- orthorhombic LaRhPdP in Cmcm: DFT-PBEsol crystallographic density Dx 8.60 g/cm³, ΔE vs. competing phases 15 meV/atom, N(EF) 0.67 per eV per atom
- W2Se3S4 in P1, no spin: r2SCAN+rVV10 crystallographic density Dx 5.97 g/cm³, cohesive energy of the solid 4.71 eV/atom
- monoclinic CoAl3O6 in P2: DFT-r2SCAN crystallographic density Dx 4.61 g/cm³, ΔE vs. competing phases 22 meV/atom, cohesive energy of the solid 6.05 eV/atom
- orthorhombic Na2FeAlO4 in C222_1: r2SCAN+U crystallographic density Dx 3.03 g/cm³, ΔE vs. competing phases 35 meV/atom
- trigonal BaPt3Sb2 in P-3m1: DFT-r2SCAN crystallographic density Dx 11.56 g/cm³, ΔE vs. competing phases 83 meV/atom, cohesive energy of the solid 4.70 eV/atom, N(EF) 0.47 per eV per atom
- orthorhombic Lu2Th(CN2)5 in Pmmm: DFT-r2SCAN crystallographic density Dx 4.70 g/cm³, ΔE vs. competing phases 36 meV/atom, cohesive energy of the solid 6.41 eV/atom
- monoclinic CsCuTiSeS2 in P2_1: r2SCAN+rVV10 crystallographic density Dx 4.02 g/cm³, ΔE vs. competing phases 14 meV/atom, cohesive energy of the solid 4.39 eV/atom
- Sc3SiB6 in Pmma: DFT-r2SCAN crystallographic density Dx 3.47 g/cm³, cohesive energy of the solid 6.14 eV/atom, N(EF) 0.281 per eV per atom
- tetragonal Na2Ni2Rh2AlSi3 in P4mm: r2SCAN+rVV10 crystallographic density Dx 5.12 g/cm³, ΔE vs. competing phases 118 meV/atom, cohesive energy of the solid 4.67 eV/atom, N(EF) 0.41 per eV per atom
- Hf5ZrN3 in C2/m: DFT-r2SCAN crystallographic density Dx 12.22 g/cm³, ΔE vs. competing phases 12 meV/atom, cohesive energy of the solid 7.12 eV/atom, N(EF) 0.41 per eV per atom
- orthorhombic TaCoNi2 in Cmcm: DFT-r2SCAN crystallographic density Dx 12.45 g/cm³, cohesive energy of the solid 5.73 eV/atom, N(EF) 0.419 per eV per atom
- monoclinic Na2CdGeO4 in Pc: DFT-r2SCAN crystallographic density Dx 4.21 g/cm³, ΔE vs. competing phases 0 meV/atom, cohesive energy of the solid 4.08 eV/atom
- cubic HfGe8Si7 in F-43m: DFT-r2SCAN crystallographic density Dx 4.44 g/cm³, cohesive energy of the solid 4.24 eV/atom
- ZnSiO2(OH)2 in C2: r2SCAN+D4 crystallographic density Dx 3.29 g/cm³, ΔE vs. competing phases 74 meV/atom
- LiCuBeAl2S5 in P21: DFT-r2SCAN crystallographic density Dx 2.72 g/cm³, ΔE vs. competing phases 30 meV/atom, cohesive energy of the solid 4.31 eV/atom
- triclinic Ni8Cu3ZnGa2Ge5 in P1: DFT-r2SCAN crystallographic density Dx 8.21 g/cm³, ΔE vs. competing phases 36 meV/atom, cohesive energy of the solid 4.19 eV/atom, N(EF) 0.45 per eV per atom
- monoclinic Sc6Hf2WC8 in Cm: DFT-r2SCAN crystallographic density Dx 6.65 g/cm³, ΔE vs. competing phases 26 meV/atom, cohesive energy of the solid 6.93 eV/atom, N(EF) 0.05 per eV per atom
- orthorhombic WRu2Os in Pmmn: DFT-r2SCAN crystallographic density Dx 16.85 g/cm³, ΔE vs. competing phases 16 meV/atom, cohesive energy of the solid 7.21 eV/atom, N(EF) 0.94 per eV per atom
- rhombohedral Zr4O3 in R-3m: DFT-r2SCAN crystallographic density Dx 6.24 g/cm³, ΔE vs. competing phases 226 meV/atom, cohesive energy of the solid 6.75 eV/atom, N(EF) 0.46 per eV per atom
- Ba3FeMo2O12 in C2/c: r2SCAN+U crystallographic density Dx 4.80 g/cm³, ΔE vs. competing phases 61 meV/atom
- Co3O4 in Fd-3m: DFT-r2SCAN crystallographic density Dx 6.14 g/cm³, cohesive energy of the solid 5.01 eV/atom; vs observed: density 6.07 g/cm³ (spinel), cohesive energy 4.6535 eV per atom (cubic, 0 K)
- trigonal Ti4Cd2AlC2Bi in P-3m1: r2SCAN+rVV10 crystallographic density Dx 6.81 g/cm³, cohesive energy of the solid 4.98 eV/atom, N(EF) 0.394 per eV per atom
- trigonal AgCr2As2S4 in P-3m1: DFT-r2SCAN crystallographic density Dx 4.85 g/cm³, ΔE vs. competing phases 64 meV/atom, cohesive energy of the solid 3.62 eV/atom, N(EF) 0.28 per eV per atom
- hexagonal Ta2WC3 in P6_3mc: DFT-PBEsol crystallographic density Dx 15.00 g/cm³, ΔE vs. competing phases 52 meV/atom, N(EF) 0.14 per eV per atom
- rhombohedral Zr9Pd8N6 in R32: DFT-r2SCAN crystallographic density Dx 8.73 g/cm³, ΔE vs. competing phases 235 meV/atom, cohesive energy of the solid 6.08 eV/atom, N(EF) 0.43 per eV per atom
- IrWTe4 in Pmn21: r2SCAN+rVV10 crystallographic density Dx 9.34 g/cm³, ΔE vs. competing phases 92 meV/atom, cohesive energy of the solid 4.47 eV/atom, N(EF) 0.04 per eV per atom
- monoclinic Y4In2Se7 in P2_1/m: r2SCAN+rVV10 crystallographic density Dx 5.17 g/cm³, ΔE vs. competing phases 78 meV/atom, cohesive energy of the solid 4.90 eV/atom
- monoclinic PdGaF7 in P2_1/c: r2SCAN+rVV10 crystallographic density Dx 4.91 g/cm³, ΔE vs. competing phases 26 meV/atom, cohesive energy of the solid 3.58 eV/atom
- trigonal ordered Cs0.5K0.5C4 in P-3m1: r2SCAN+rVV10 crystallographic density Dx 2.12 g/cm³, ΔE vs. competing phases 24 meV/atom, cohesive energy of the solid 6.39 eV/atom, N(EF) 0.31 per eV per atom
- orthorhombic monostrontium ruthenate: DFT-r2SCAN crystallographic density Dx 6.28 g/cm³, ΔE vs. competing phases 28 meV/atom, cohesive energy of the solid 5.35 eV/atom; vs observed: density 6.484 g/cm³ (orthorhombic)
- trigonal Co2GaGe2 in P-3m1: DFT-r2SCAN crystallographic density Dx 8.23 g/cm³, cohesive energy of the solid 4.07 eV/atom, N(EF) 0.297 per eV per atom
- tetragonal CsSrRu4Ge2As2 in P4/mmm: DFT-r2SCAN crystallographic density Dx 6.95 g/cm³, cohesive energy of the solid 4.65 eV/atom, N(EF) 0.381 per eV per atom